compound, symmetry, case, method, remark, result
Ga₂In₂S₃Se, P3m1, "neutral gallium antisite on the indium site (GaIn) (next to 1 In and 3 Se), biaxial ε∥ = +1.5% on (0001), 32 atoms/cell", PBE+D3(BJ), -, mean outward shift of the defect site's first shell of neighbours -0.130 Å; largest shift of a host atom 0.195 Å
stannite-type copper zinc tin sulfide, -, "neutral zinc antisite on the tin site (ZnSn), cell size N_atoms = 32", PBE, -, mean outward shift of the defect site's first shell of neighbours -0.108 Å; largest shift of a host atom 0.111 Å
HfZrSe4, P-3m1, "neutral Hf-on-Zr antisite, 24-atom cell", PBE+D3(BJ), -, mean outward shift of the defect site's first shell of neighbours -0.012 Å; largest shift of a host atom 0.013 Å
NbSbO₅, Cc, "neutral niobium vacancy (VNb), cell size N_atoms = 28", PBE, -, mean outward shift of the defect site's first shell of neighbours 0.172 Å; largest shift of a host atom 0.682 Å
δ-HAlO₂, Pmn2₁, "neutral oxygen vacancy (VO) (site 2 of 2), cell size N_atoms = 32", PBEsol, -, mean outward shift of the defect site's first shell of neighbours -1.176 Å; largest shift of a host atom 1.177 Å
CdI2-type hafnium diselenide, -, "neutral selenium vacancy (VSe), cell size N_atoms = 27", PBE+D3(BJ), -, mean outward shift of the defect site's first shell of neighbours 0.309 Å; largest shift of a host atom 0.310 Å
GeC7, P-43m, "neutral Ge vacancy, 64-atom cell", PBE, -, mean outward shift of the defect site's first shell of neighbours -0.075 Å; largest shift of a host atom 0.075 Å
InTe (indium monotelluride), I4/mcm, "neutral indium vacancy (VIn) (10-fold site), cell size N_atoms = 32", PBEsol, -, mean outward shift of the defect site's first shell of neighbours -0.048 Å; largest shift of a host atom 0.328 Å
Si₆C₅Ge, P1, "neutral silicon vacancy (VSi) (site 4 of 6), cell size N_atoms = 36", PBEsol, -, mean outward shift of the defect site's first shell of neighbours 0.214 Å; largest shift of a host atom 1.226 Å
SbSeI (antimony selenoiodide), Pnma, "neutral iodine vacancy (VI), cell size N_atoms = 24", PBE+D3(BJ), -, mean outward shift of the defect site's first shell of neighbours -0.140 Å; largest shift of a host atom 0.207 Å
ZrHf₂S₄Se₂, C2/m, "neutral selenium vacancy (VSe), cell size N_atoms = 27", PBE+D3(BJ), -, mean outward shift of the defect site's first shell of neighbours 0.291 Å; largest shift of a host atom 0.294 Å
Ba₂CaWO₆ (barium calcium tungstate), I4/m, "neutral oxygen vacancy (VO) (6-fold site), cell size N_atoms = 30", r²SCAN, doubtful: a label or description may not fit the structure that was computed, mean outward shift of the defect site's first shell of neighbours 0.016 Å
B₃Al₃P₅As, Pmm2, "neutral phosphorus antisite on the aluminum site (PAl) (next to 4 P), cell size N_atoms = 24", PBE, -, mean outward shift of the defect site's first shell of neighbours 0.031 Å; largest shift of a host atom 0.046 Å
Ta₅Si₃ (pentatantalum trisilicide), Fmmm, "neutral silicon vacancy (VSi) (10-fold site), cell size N_atoms = 32", r²SCAN, -, mean outward shift of the defect site's first shell of neighbours -0.012 Å; largest shift of a host atom 0.068 Å
PtSrSb, P6̄m2, "neutral antimony vacancy (VSb), 24-atom supercell, +0.75% in-plane biaxial strain, (0001)-oriented in the ordered crystal's frame", PBEsol, -, mean outward shift of the defect site's first shell of neighbours 0.189 Å; largest shift of a host atom 0.189 Å
SnPb₄Se₅, C2/m, "neutral lead vacancy (VPb) (site 2 of 2), cell size N_atoms = 30", PBEsol, -, mean outward shift of the defect site's first shell of neighbours 0.083 Å; largest shift of a host atom 0.144 Å
HfZr4N5, C2/m, "neutral Zr vacancy (site 2 of 2), 30-atom cell", PBE, -, mean outward shift of the defect site's first shell of neighbours 0.088 Å; largest shift of a host atom 0.115 Å
WTaS₄, P6̄m2, "neutral tungsten vacancy (VW), cell size N_atoms = 24", PBE+D3(BJ), -, mean outward shift of the defect site's first shell of neighbours 0.036 Å; largest shift of a host atom 0.084 Å
Co₂CeSi₂, I4/mmm, "neutral silicon vacancy (VSi), cell size N_atoms = 25", PBEsol, -, mean outward shift of the defect site's first shell of neighbours 0.029 Å; largest shift of a host atom 0.093 Å
LaTeCl, Pnma, "neutral Te vacancy, 24-atom cell", PBEsol, -, mean outward shift of the defect site's first shell of neighbours -0.020 Å; largest shift of a host atom 0.137 Å
Ni₃Fe₂, R3̄m, "neutral nickel vacancy (VNi) (next to 12 Ni), cell size N_atoms = 35", PBE, -, mean outward shift of the defect site's first shell of neighbours -0.017 Å; largest shift of a host atom 0.025 Å
Sn₂CuAu, R3, "neutral copper vacancy (VCu) (site 3 of 3), cell size N_atoms = 24", PBE, -, mean outward shift of the defect site's first shell of neighbours -0.074 Å; largest shift of a host atom 0.131 Å
R8 germanium, R3̄, "neutral germanium vacancy (VGe) (site 1 of 2), cell size N_atoms = 32", PBE, -, mean outward shift of the defect site's first shell of neighbours -0.036 Å; largest shift of a host atom 0.738 Å
ScGaN2, R-3m, "neutral Sc-on-Ga antisite, 28-atom cell", PBEsol, -, mean outward shift of the defect site's first shell of neighbours 0.034 Å; largest shift of a host atom 0.043 Å